gas-phase reaction Al(C2H5)Cl2 + HCl → AlCl3 + C2H6 | ωB97M-V//ωB97X-D3(BJ) (remark: this method missed its lab check on activation energies) | activation enthalpy at 298 K (from separated reactants, singlet path) 10.5 kJ/mol